DFT results

Task: estimate the r2SCAN result for Eu3GeO (Imma).
Answer: largest local moment 6.67 Bohr magnetons, magnetization 2.06 T, spin polarization ratio at the Fermi energy (absolute value) 100 % and E(lowest non-FM order) − E(FM) 22 meV per magnetic atom